DFT results

4H-SiC, (10-10) surface plane, 8.0 Å film, hydrogen-capped; PET-MAD-S 1.6+D3(BJ) (machine-learned potential); surface energy relative to the bulk and H2 molecules: 0.290 J/m²
4H-Ge, (0001) surface plane, 13.4 Å film, hydrogen-capped; MACE-MPA-0 (machine-learned potential); surface energy relative to the bulk and H2 molecules: 0.295 J/m²
SiGe [P3m1, #156], (11-20) surface plane, 4.0 Å film, hydrogen-capped; PET-MAD-S 1.6 (machine-learned potential); surface energy relative to the bulk and H2 molecules: 0.313 J/m²